Simulation summary

* cubic Mn$_{2}$RhPt (space group #225), transition: Curie: r²SCAN linear response, mean field mean-field T$_{C}$ from linear-response exchange parameters 531 K
* rhombohedral lanthanum nickel manganite, transition: Curie: PBE+U linear response, mean field mean-field T$_{C}$ from linear-response exchange parameters 455 K